Formula; Case; Method; Remark; Result
Hf,C-codoped wurtzite Al0.75Sc0.25N with 4.17% of the cation sites occupied by Hf and 4.17% of the anion sites by C; no applied stress, one SQS realization with cell contents Al34Sc12Hf2C2N46, uniformly poled (one domain); DFT-PBEsol; the same calculation in r2SCAN+rVV10 missed its lab check; "piezoelectric modulus d33 24.7 pm/V; piezoelectric modulus d31 -8.7 pm/V; piezoelectric modulus d15 -2.4 pm/V; d33,f piezo coefficient of a clamped thin film (c-axis direction) 13.46 pm/V"
HfO2 (Pca2₁) doped with Ce at 3.12% of the cation sublattice; fully relaxed (zero stress), one Hf31CeO64 SQS realization, single ferroelectric domain, Voigt axes 1 ∥ long lattice vector and 3 ∥ P counted from fluorite; DFT-r2SCAN; not checked against measurements; "piezoelectric modulus d33 -1.7 pm/V; piezoelectric modulus d31 -3.6 pm/V; piezoelectric modulus d32 -1.7 pm/V; piezoelectric modulus d15 -3.0 pm/V; piezoelectric modulus d24 6.6 pm/V; d33,f piezo coefficient of a clamped thin film (c-axis direction) -3.27 pm/V"
polar orthorhombic (Pca21) ZrO2 with Mg on 9.38% of the cation sites and compensating vacancies on 4.69% of the O sites; stress-free, one quasi-random Zr29Mg3O61 cell, single domain, axis 1 the long one and 3 along the polarization as counted from fluorite; DFT-PBEsol; "not checked against measurements; a more distorted form of the stress-free polar phase is lower; functionals disagree widely"; "piezoelectric modulus d33 -0.8 pm/V; d33,f piezo coefficient of a clamped thin film (c-axis direction) -1.22 pm/V"
wurtzite AlN alloyed with In at 25% of cation sites, with In filling contiguous (0001) planes in turn; fully relaxed Al36In12N48 supercell, single-domain; DFT-HSE06; the same calculation in r2SCAN+rVV10 missed its lab check; "piezoelectric modulus d33 4.4 pm/V; piezoelectric modulus d31 -2.1 pm/V; piezoelectric modulus d15 -4.7 pm/V; d33,f piezo coefficient of a clamped thin film (c-axis direction) 3.23 pm/V"
wurtzite ZnO with Li on 8.33% of the cation sites and compensating vacancies on 4.17% of the O sites; stress-free, one quasi-random Zn44Li4O46 cell, single domain; r2SCAN+rVV10; this method missed its lab check; "piezoelectric modulus d33 14.1 pm/V; piezoelectric modulus d31 -6.8 pm/V; piezoelectric modulus d15 -15.2 pm/V; d33,f piezo coefficient of a clamped thin film (c-axis direction) 7.06 pm/V"
polar orthorhombic (Pca21) ZrO2 with Y on 12.5% of the cation sites and Mo on 6.25% of the cation sites; stress-free, one quasi-random Zr26Y4Mo2O64 cell, single domain, axis 1 the long one and 3 along the polarization as counted from fluorite; DFT (LDA); "not checked against measurements; uncertain, as one strain is very soft"; "piezoelectric modulus d33 -4.2 pm/V; piezoelectric modulus d31 -2.0 pm/V; piezoelectric modulus d32 -3.1 pm/V; piezoelectric modulus d15 -2.8 pm/V; piezoelectric modulus d24 10.4 pm/V"
Mg-Hf co-doped wurtzite GaN with 12.5% Mg and 12.5% Hf on the cation sites; no applied stress, one SQS realization with cell contents Ga36Mg6Hf6N48, uniformly poled (one domain); DFT-HSE06; the same calculation in r2SCAN+rVV10 missed its lab check; "piezoelectric modulus d33 8.0 pm/V; piezoelectric modulus d31 -3.2 pm/V; piezoelectric modulus d15 -2.9 pm/V; d33,f piezo coefficient of a clamped thin film (c-axis direction) 5.49 pm/V"
ZrO2 (Pca2₁) doped with Sn at 3.12% of the cation sublattice; fully relaxed (zero stress), one Zr31SnO64 SQS realization, single ferroelectric domain, Voigt axes 1 ∥ long lattice vector and 3 ∥ P counted from fluorite; DFT-r2SCAN; not checked against measurements; "piezoelectric modulus d33 -2.4 pm/V; piezoelectric modulus d31 -5.7 pm/V; piezoelectric modulus d32 -2.9 pm/V; piezoelectric modulus d15 -4.9 pm/V; piezoelectric modulus d24 7.8 pm/V; d33,f piezo coefficient of a clamped thin film (c-axis direction) -4.65 pm/V"
Be,O-codoped wurtzite GaN with 4.17% of the cation sites occupied by Be and 4.17% of the anion sites by O; no applied stress, one SQS realization with cell contents Ga46Be2N46O2, uniformly poled (one domain); r2SCAN+rVV10; this method missed its lab check; "piezoelectric modulus d33 2.7 pm/V; piezoelectric modulus d31 -1.2 pm/V; piezoelectric modulus d15 -2.2 pm/V; d33,f piezo coefficient of a clamped thin film (c-axis direction) 2.13 pm/V"
Ti-substituted wurtzite ZnO (cation-site fraction 2.08%) with compensating cation vacancies (cation-site fraction 2.08%); no applied stress, one SQS realization with cell contents Zn46TiO48, uniformly poled (one domain); r2SCAN+rVV10; this method missed its lab check; "piezoelectric modulus d33 13.5 pm/V; piezoelectric modulus d31 -6.8 pm/V; piezoelectric modulus d15 -14.8 pm/V; d33,f piezo coefficient of a clamped thin film (c-axis direction) 6.35 pm/V"
polar orthorhombic (Pca21) ZrO2 with Ca on 3.12% of the cation sites and Ta on 6.25% of the cation sites; fully relaxed (zero stress), one Zr29Ta2CaO64 SQS realization, single ferroelectric domain, Voigt axes 1 ∥ long lattice vector and 3 ∥ P counted from fluorite; DFT-HSE06; not checked against measurements; "piezoelectric modulus d33 -1.5 pm/V; piezoelectric modulus d31 -5.1 pm/V; piezoelectric modulus d32 -2.4 pm/V; piezoelectric modulus d15 -4.0 pm/V; piezoelectric modulus d24 7.7 pm/V; d33,f piezo coefficient of a clamped thin film (c-axis direction) -3.58 pm/V"
wurtzite Zn0.67Mg0.33O with uncompensated vacancies on 4.17% of the O sites; stress-free, one quasi-random Zn32Mg16O46 cell, single domain; DFT (LDA); the same calculation in r2SCAN+rVV10 missed its lab check; "piezoelectric modulus d33 15.3 pm/V; piezoelectric modulus d31 -6.7 pm/V; piezoelectric modulus d15 -9.6 pm/V; d33,f piezo coefficient of a clamped thin film (c-axis direction) 7.78 pm/V"
Mg-Hf co-doped wurtzite Al0.75Sc0.25N with 2.08% Mg and 2.08% Hf on the cation sites; no applied stress, one SQS realization with cell contents Al34Sc12HfMgN48, uniformly poled (one domain); DFT (LDA); the same calculation in r2SCAN+rVV10 missed its lab check; "piezoelectric modulus d33 20.7 pm/V; piezoelectric modulus d31 -7.6 pm/V; piezoelectric modulus d15 -3.0 pm/V; d33,f piezo coefficient of a clamped thin film (c-axis direction) 11.35 pm/V"
Y-doped wurtzite Ga0.75Sc0.25N with Y on 16.7% of cation sites; no applied stress, one SQS realization with cell contents Ga28Sc12Y8N48, uniformly poled (one domain); DFT-HSE06; the same calculation in r2SCAN+rVV10 missed its lab check; "piezoelectric modulus d33 22.7 pm/V; piezoelectric modulus d31 -8.6 pm/V; piezoelectric modulus d15 -3.4 pm/V; d33,f piezo coefficient of a clamped thin film (c-axis direction) 11.84 pm/V"
Nd-doped wurtzite AlN with Nd on 25% of cation sites; no applied stress, one SQS realization with cell contents Al36Nd12N48, uniformly poled (one domain); r2SCAN+rVV10; this method missed its lab check; "piezoelectric modulus d33 8.1 pm/V; piezoelectric modulus d31 -4.0 pm/V; piezoelectric modulus d15 -7.5 pm/V; d33,f piezo coefficient of a clamped thin film (c-axis direction) 5.01 pm/V"
HfO2 (Pca2₁) doped with Sn at 12.5% of the cation sublattice; fully relaxed (zero stress), one Hf28Sn4O64 SQS realization, single ferroelectric domain, Voigt axes 1 ∥ long lattice vector and 3 ∥ P counted from fluorite; DFT-PBEsol; not checked against measurements; "piezoelectric modulus d33 -3.0 pm/V; piezoelectric modulus d31 -6.5 pm/V; piezoelectric modulus d32 -1.1 pm/V; piezoelectric modulus d15 -4.6 pm/V; piezoelectric modulus d24 5.3 pm/V; d33,f piezo coefficient of a clamped thin film (c-axis direction) -4.88 pm/V"
Nd-doped wurtzite AlN with Nd on 33.3% of cation sites; no applied stress, one SQS realization with cell contents Al32Nd16N48, uniformly poled (one domain); DFT-r2SCAN; the same calculation in r2SCAN+rVV10 missed its lab check; "piezoelectric modulus d33 11.1 pm/V; piezoelectric modulus d31 -5.8 pm/V; piezoelectric modulus d15 -10.8 pm/V; d33,f piezo coefficient of a clamped thin film (c-axis direction) 5.91 pm/V"
wurtzite AlN with Mg on 8.33% of the cation sites and Si on 8.33% of the cation sites; stress-free, one quasi-random Al40Mg4Si4N48 cell, single domain; DFT (LDA); the same calculation in r2SCAN+rVV10 missed its lab check; "piezoelectric modulus d33 6.4 pm/V; piezoelectric modulus d31 -2.6 pm/V; piezoelectric modulus d15 -3.3 pm/V; d33,f piezo coefficient of a clamped thin film (c-axis direction) 4.68 pm/V"
wurtzite Al0.75Sc0.25N with Mg on 2.08% of the cation sites and O on 2.08% of the anion sites; stress-free, one quasi-random Al35Sc12MgN47O cell, single domain; DFT-HSE06; the same calculation in r2SCAN+rVV10 missed its lab check; "piezoelectric modulus d33 16.1 pm/V; piezoelectric modulus d31 -6.0 pm/V; piezoelectric modulus d15 -2.6 pm/V; d33,f piezo coefficient of a clamped thin film (c-axis direction) 9.67 pm/V"
ZrO2:(Ta,N) in the polar Pca2₁ phase, 12.5% cation-site Ta and 6.25% anion-site N; fully relaxed (zero stress), one Zr28Ta4O60N4 SQS realization, single ferroelectric domain, Voigt axes 1 ∥ long lattice vector and 3 ∥ P counted from fluorite; DFT-PBEsol; not checked against measurements; "piezoelectric modulus d33 -1.5 pm/V; piezoelectric modulus d31 -3.2 pm/V; piezoelectric modulus d32 -2.9 pm/V; piezoelectric modulus d15 -4.2 pm/V; piezoelectric modulus d24 10.3 pm/V; d33,f piezo coefficient of a clamped thin film (c-axis direction) -3.52 pm/V"
wurtzite Al0.75Sc0.25N with Y on 4.17% of the cation sites; stress-free, one quasi-random Al34Sc12Y2N48 cell, single domain; DFT-PBEsol; the same calculation in r2SCAN+rVV10 missed its lab check; "piezoelectric modulus d33 19.8 pm/V; piezoelectric modulus d31 -7.4 pm/V; piezoelectric modulus d15 -3.2 pm/V; d33,f piezo coefficient of a clamped thin film (c-axis direction) 11.03 pm/V"
polar orthorhombic (Pca21) ZrO2 with Y on 9.38% of the cation sites and V on 9.38% of the cation sites; fully relaxed (zero stress), one Zr26Y3V3O64 SQS realization, single ferroelectric domain, Voigt axes 1 ∥ long lattice vector and 3 ∥ P counted from fluorite; r2SCAN+rVV10; "not checked against measurements; the polar phase is strongly distorted; uncertain, as one strain is very soft; functionals disagree widely"; piezoelectric modulus d33 -59.7 pm/V
Si-substituted wurtzite Al0.75Sc0.25N (cation-site fraction 6.25%) with compensating cation vacancies (cation-site fraction 2.08%); no applied stress, one SQS realization with cell contents Al32Sc12Si3N48, uniformly poled (one domain); DFT-PBEsol; the same calculation in r2SCAN+rVV10 missed its lab check; "piezoelectric modulus d33 17.3 pm/V; piezoelectric modulus d31 -5.9 pm/V; piezoelectric modulus d15 -3.1 pm/V; d33,f piezo coefficient of a clamped thin film (c-axis direction) 10.90 pm/V"
Li-Ti co-doped wurtzite GaN with 12.5% Li and 25% Ti on the cation sites; no applied stress, one SQS realization with cell contents Ga30Ti12Li6N48, uniformly poled (one domain); DFT-HSE06; "the same calculation in r2SCAN+rVV10 missed its lab check; functionals disagree widely"; "piezoelectric modulus d33 6.0 pm/V; d33,f piezo coefficient of a clamped thin film (c-axis direction) 3.89 pm/V"